Calculated properties

formula; case; method; remark; smallest bonded O–Hf distance [Å]; maximum O–Hf bond length [Å]; bond length between surface O and adsorbate Hf [Å]
OH-terminated m-HfO2(-111) (terminal OH: 2.3 nm⁻², bridging OH: 2.3 nm⁻²); "surface O atom (bonded to 3 Hf, and to Hf of the adsorbate; 1.3 Å below the adsorbate-free surface's top heavy atom) beside the adsorbed product of the step O-Hf(NMe2)3* + O → O-Hf(NMe2)2(NMeCH2)* + OH (earlier: Hf(NMe2)4 binds at O-H and loses NMe2 as HNMe2), adsorbed at an areal density of 0.76/nm²"; r2SCAN+rVV10; the product may have lower forms; 2.19; 2.29; 2.20